First-principles data

hydrogen adatom on the (0001) surface of ruthenium | optB88-vdW//rev-vdW-DF2 (remark: the same calculation in rev-vdW-DF2 missed its lab check) | ΔE$_f$ (vs. H$_2$(g)): -0.56 eV
peroxide center from intrinsic hole trapping (q = +2) in low-density amorphous InGaZnO$_4$ at 4.75 g/cc, on atoms within a few Å of an O site at the top of the valence band, originally bonded to Ga at 1.85 Å, Zn at 1.99 Å, In at 2.07 Å, Fermi level at the conduction band minimum, against the perfect film | DD-PBE0 (remark: a learned potential made the glass; not checked against measurements, and a related check on crystals missed; one site in one model) | energy required to form the defect in charge state +2: 5.05 eV
SiH$_3$/NiSi(111) (Ni/Si termination, acac precoverage 1.9 × 10¹⁴ cm⁻²), 1.54 nm² cell, acac: acetylacetonate | rev-vdW-DF2 (remark: this method missed its lab check on clean surfaces) | formation energy (reference species: SiH$_4$(g), H$_2$(g)): -0.75 eV
Ta(NH)F$_3$_ad on N-term. ε-TaN(10$\bar{1}$1) | rev-vdW-DF2 (remark: this method missed its lab check) | formation energy taking Ta(s), HF(g), NH$_3$(g) and H$_2$(g) as the reference states: -7.34 eV
CHNH(ads) on Mo$_3$Si(110) with Si termination | RPBE//rev-vdW-DF2 (remark: the same calculation in rev-vdW-DF2 missed its lab check) | formation energy referenced to gas-phase CH$_4$, NH$_3$ and H$_2$: 2.06 eV
chlorine interstitial defect in amorphous In-Ga-Zn oxide of metal composition In:Ga:Zn = 1:4:1, site that at charge -1 holds Cl as chloride bridging one Ga cation at 2.40 Å and two In cations at 2.63 and 2.91 Å, Fermi energy at the conduction band bottom, half of one Cl$_2$ molecule as reference | HISS (remark: a learned potential made the glass; not checked against measurements; one site in one model) | energy required to form the defect in charge state -1: -1.37 eV
oxygen interstitial defect in amorphous In-Ga-Zn oxide of metal composition In:Ga:Zn = 3:1:1, at a site where it rests at charge 0 as a peroxide ion, with O bonded to In at 2.16 Å, In at 2.19 Å, and O bonded to In at 2.16 Å, In at 2.19 Å, Zn at 2.48 Å, Fermi level at the conduction band minimum, against ½O2 | HISS (remark: a learned potential made the glass; not checked against measurements, and a related check on crystals missed; a single hole may be bound too weakly; one site in one model) | energy required to form the defect in charge state -1: -0.18 eV
CH3CH adsorbed on Al/Sc-terminated Al3Sc(111) | r²SCAN+rVV10//rev-vdW-DF2 (remark: the same calculation in rev-vdW-DF2 missed its lab check) | formation energy (reference species: CH$_4$(g), H$_2$(g)): 1.10 eV
oxygen interstitial defect in amorphous In-Ga-Zn oxide of metal composition In:Ga:Zn = 4:1:1, peroxide dumbbell when relaxed at charge 0, O–Zn 2.04 Å and O–In 2.20/2.46 Å at one end, O–In 2.10/2.35 Å at the other, ε$_F$ at CBM, vs. ½O$_2$ | r2SCAN (remark: a learned potential made the glass; not checked against measurements, and a related check on crystals missed; one site in one model) | energy required to form the defect in charge state 0: 0.82 eV | energy required to form the defect in charge state -2: -0.35 eV
SiH$_2$SiH$_2$ adsorbate on the silicon-terminated (112) face of tetragonal-phase MoSi$_2$ | optB88-vdW//rev-vdW-DF2 (remark: the same calculation in rev-vdW-DF2 missed its lab check; some starts fell apart, so it may be short-lived) | formation energy (reference species: SiH$_4$(g), H$_2$(g)): -1.06 eV
Ti(CH$_3$NCH$_2$) adsorbed on the Si-terminated C54 TiSi$_2$(111) surface | r²SCAN+rVV10//rev-vdW-DF2 (remark: the same calculation in rev-vdW-DF2 missed its lab check) | formation energy taking Ti(s), CH$_4$(g), NH$_3$(g) and H$_2$(g) as the reference states: 1.23 eV
SiI$_3$(ads) on Mo$_5$Si$_3$(110) with Si termination | rev-vdW-DF2 (remark: this method missed its lab check; some starts fell apart, so it may be short-lived) | formation energy referenced to gas-phase HI, SiH$_4$ and H$_2$: -3.66 eV
C substituting for Si close to the interface between SiO$_2$ and 4H-SiC(1$\bar{1}$00), 2.0 Å into the 4H-SiC from interface 1, at a site bonded to 4 C, Fermi level at the VBM of 4H-SiC, against graphite and Si | HISS (remark: one site in one model; includes a wider rearrangement of the stack; not checked against measurements) | formation energy of the +2 charge state: 4.93 eV
CHCHCCHC/Co(0001) | r²SCAN+rVV10//rev-vdW-DF2 (remark: the same calculation in rev-vdW-DF2 missed its lab check; its magnetic state may differ from rev-vdW-DF2's) | formation energy (reference species: CH$_4$(g), H$_2$(g)): 6.65 eV
CFO adsorbed on Mo(110) | optB88-vdW//rev-vdW-DF2 (remark: the same calculation in rev-vdW-DF2 missed its lab check) | formation energy relative to H$_2$O(g), CH$_4$(g), HF(g) and H$_2$(g): 0.73 eV
F on O's site in amorphous In-Ga-Zn oxide (In:Ga:Zn = 2:3:1), at an O site originally bonded to Ga at 1.94 Å, Ga at 2.06 Å, In at 2.23 Å, In at 2.37 Å, Fermi level at the conduction band minimum, against ½F2 and ½O2 | HISS (remark: a learned potential made the glass; not checked against measurements; one site in one model) | energy required to form the defect in charge state +1: -0.59 eV | energy required to form the defect in charge state -1: 0.70 eV